Calculated properties

1. Ge3 Sn1 [P3m1], uniaxial ε_[0001] = +2.4%, ε⊥ = 0: GFN1-xTB (tight binding) energy relative to the unstrained cell 5.569 meV/atom, uniaxial stress, positive in tension 2.533 GPa
2. C1 Ge5 Si2 [P3m1], uniaxial [11-20] strain of +3%: MACE-MPA-0 (machine-learned potential) energy relative to the unstrained cell 5.462 meV/atom, uniaxial stress, positive in tension 2.970 GPa
3. HgZnSe2 [P3m1], +2% uniaxial strain along [0001]: DFT-PBEsol energy relative to the unstrained cell 2.489 meV/atom, uniaxial stress, positive in tension 1.605 GPa
4. Al1 As2 In2 Sb1 [Imm2], (010) biaxial strain, ε = -1.2%: DFT-PBE energy relative to the unstrained cell 2.689 meV/atom, mean in-plane stress, positive in tension -1.215 GPa
5. N2 Nb1 Ta1 [C2], uniaxial [100] strain of -3.6%: PET-OMat-S (machine-learned potential) energy relative to the unstrained cell 25.28 meV/atom, uniaxial stress, positive in tension -21.28 GPa
6. Hg1 S4 Zn3 [P3m1], +1.5% (0001) biaxial strain, out-of-plane dimension fixed: Stillinger-Weber (force field) energy relative to the unstrained cell 5.613 meV/atom, mean in-plane stress, positive in tension 2.832 GPa
7. germanium dioxide (GeO2) [Cc], +1.5% (001) biaxial strain, out-of-plane dimension fixed: DFT-PBE energy relative to the unstrained cell 1.053 meV/atom, mean in-plane stress, positive in tension 0.988 GPa
8. Cd1 Hg1 Se2 [P-4m2], (001) biaxial strain, ε = -0.5%: revPBE energy relative to the unstrained cell 0.182 meV/atom, mean in-plane stress, positive in tension -0.168 GPa
9. O8 Ti1 Zr3 [Amm2], uniaxial ε_[100] = -1.5%, ε⊥ = 0: DFT-PBE energy relative to the unstrained cell 2.750 meV/atom, uniaxial stress, positive in tension -4.768 GPa
10. Mo1 W3 [P2/m], (100) biaxial strain, ε = -2.4%: EAM (force field) energy relative to the unstrained cell 31.47 meV/atom, mean in-plane stress, positive in tension -13.48 GPa
11. Al3 Co4 Fe1 [P4/mmm], (100) biaxial strain, ε = +3%: MACE-MPA-0 (machine-learned potential) energy relative to the unstrained cell 18.57 meV/atom, mean in-plane stress, positive in tension 8.285 GPa
12. Cl1 H2 Li1 O1 [Cmcm], (100) biaxial strain, ε = -0.75%: DFT-PBE energy relative to the unstrained cell 0.217 meV/atom, mean in-plane stress, positive in tension -0.417 GPa
13. Hf2 O8 Si1 Sn1 [I-4m2], (001) biaxial strain, ε = +2%: DFT-r2SCAN energy relative to the unstrained cell 10.10 meV/atom, mean in-plane stress, positive in tension 6.914 GPa
14. carbon (C), sheet, in-plane uniaxial ε = +0.5%, ⊥ shortest lattice translation: DFT-PBE (remark: doubtful: the k-mesh, or the interpolation on it, may be too coarse) energy relative to the unstrained cell 0.129 meV/atom, uniaxial stress, positive in tension 1.227 N/m
15. Ir1 Pt7 Si8 [Pm], +3% (100) biaxial strain, out-of-plane dimension fixed: MACE-MPA-0 (machine-learned potential) energy relative to the unstrained cell 33.81 meV/atom, mean in-plane stress, positive in tension 10.77 GPa
16. t-hafnium oxide, +1.5% shear deformation between [001] and [100]: PW91 energy relative to the unstrained cell 0.125 meV/atom, shear stress 0.235 GPa
17. WMoTe2S2, sheet, +2.4% biaxial strain in its plane: PET-OMat-S (machine-learned potential) energy relative to the unstrained cell 13.99 meV/atom, mean in-plane stress, positive in tension 2.564 N/m
18. Hf1 N3 Zr2 [P-3m1], uniaxial [0001] strain of +0.75%: CHGNet 0.3.0 (machine-learned potential) energy relative to the unstrained cell 0.282 meV/atom, uniaxial stress, positive in tension 0.919 GPa
19. NaCl-type hafnium carbide, uniaxial [001] strain of -2%: MACE-MPA-0 (machine-learned potential) energy relative to the unstrained cell 8.617 meV/atom, uniaxial stress, positive in tension -11.28 GPa
20. Al3 As4 Ga1 [Cm], +3% shear deformation between [001] and [010]: GFN1-xTB (tight binding) energy relative to the unstrained cell 1.752 meV/atom, shear stress 0.840 GPa
21. matlockite-type yttrium oxychloride, +2.25% shear deformation between [001] and [100]: DFT-PBE energy relative to the unstrained cell 0.626 meV/atom, shear stress 0.517 GPa
22. Al1 Ga1 P2 [Cm], (001) biaxial strain, ε = -0.8%: GFN1-xTB (tight binding) energy relative to the unstrained cell 1.050 meV/atom, mean in-plane stress, positive in tension -0.977 GPa
23. purple plague (AuAl2), uniaxial [001] strain of -1.6%: EAM (force field) energy relative to the unstrained cell -0.651 meV/atom, uniaxial stress, positive in tension 0.626 GPa
24. Bi2 Fe1 O6 Ru1 [R3], (0001) biaxial strain, ε = -1.5%: SevenNet-l3i5 (machine-learned potential) energy relative to the unstrained cell 3.482 meV/atom, mean in-plane stress, positive in tension -2.865 GPa